## thiourea (P21/c, monoclinic), at 2 GPa
LDA results
mean electron mass: 0.93 m_e

## Hf2OCl5 (I4/mmm, tetragonal), +1% biaxial strain in the (001) plane
PBEsol results
theoretical band gap: 0.00 eV

## LuGeTeO6 (P312, trigonal)
PBEsol results
energy of formation: -1.97 eV/atom

## ScCo2TaO6 (R3, rhombohedral)
PET-OMat-S (machine-learned potential) results
shear modulus (Hill average): 69.60 GPa
Young's modulus (Hill average): 183.6 GPa
elastic constant C11: 271.5 GPa
elastic constant C12: 133.8 GPa
elastic constant C13: 118.9 GPa
elastic constant C33: 242.1 GPa

## In4NPSb2 (R3m, rhombohedral), -1.5% biaxial strain in the (0001) plane
r²SCAN results
volume: 26.9 Å³/atom

## Nb2Ge (I4/mmm, tetragonal)
PET-MAD-S 1.6 (machine-learned potential) results
remark: without LO-TO splitting
top optical phonon: 217 cm-1

## MgIn2SnN4 (Pmm2, orthorhombic)
WC results
energy of formation: -0.24 eV/atom

## RhPdAs (P4/nmm), +0.8% uniaxial strain along [100]
HSE06 results
volume: 15.4 Å³/atom

## BaSb (Fm-3m, cubic)
PBEsol+D3(BJ) results
remark: doubtful: it includes the strain energy of another functional's geometry
energy relative to the P-62m structure: 314.2 meV/atom

## TiNiCo6 (P4/mmm, tetragonal), P4/mmm order with 33% unlike pairs
PBEsol+DMFT results
largest lasting moment of a d shell in the paramagnet: 0.624 μB
largest instantaneous moment of a d shell: 1.610 μB
mass enhancement of the quasiparticles: 1.931

## Mn3Pd4In (I4/mmm), at 8 GPa
r²SCAN results
remark: not the ground state; doubtful: it relaxed to a cell whose proportions differ from the given one's by over 8%
volume: 14.9 Å³/atom

## FePtNi14 (Amm2, orthorhombic)
PET-OMat-S (machine-learned potential) results
volume: 11.2 Å³/atom

## MoFe2Ge (Ama2, orthorhombic)
PET-OMat-S (machine-learned potential) results
remark: without LO-TO splitting
top optical phonon: 314 cm-1

## Sc4BiS3 (I4/mmm, tetragonal), -2% uniaxial strain along [110]
MS0 results
density of states within about 0.2 eV of the Fermi level: 0.466 states/eV per atom

## C12H8AgN5O3 (C2, monoclinic)
rVV10 results
mean electron mass: 2.65 m_e

## K4CdAs2 (R-3m, rhombohedral)
PET-OMAD-S+D3(BJ) (machine-learned potential) results
bulk modulus: 18 GPa

## Cs2LiAlH6 (Fm-3m, cubic)
PBEsol results
hole mass (harmonic mean over directions): 0.708 m_e
shear modulus (Hill average): 9.70 GPa
Young's modulus (Hill average): 26.13 GPa
elastic constant C11: 28.91 GPa
elastic constant C12: 28.08 GPa

## Ta7V (Pmmm), +1.6% biaxial strain in the (100) plane, other dimensions held
PBEsol results
theoretical band gap: 0.00 eV

## magnesium gallium selenide (P-42m, tetragonal), on the lattice of MgIn2Se4
HSE06 results
mean electron mass: 0.17 m_e

## SrCd2As2 (P-3m1, trigonal), -0.8% uniaxial strain along [0001]
TPSS results
volume: 26.0 Å³/atom

## TiNBr (R-3m)
r2SCAN+D3(BJ) results
theoretical smallest direct gap: 1.473 eV

## VRuGa (P63/mmc, hexagonal), on the lattice of VNiGa
r²SCAN results
theoretical band gap: 0.00 eV

## TaNbAgCo3 (R3m, rhombohedral)
MACE-MPA-0 (machine-learned potential) results
lowest optical phonon at the zone centre (negative if imaginary): -40.46 cm⁻¹

## VCr5RhNi (P1), on the lattice of Ta5VRhNi
r²SCAN results
remark: doubtful
density of states within about 0.2 eV of the Fermi level: 1.042 states/eV per atom
spin polarisation near the Fermi level: 27.35 %
largest spin moment on one atom: 3.410 μB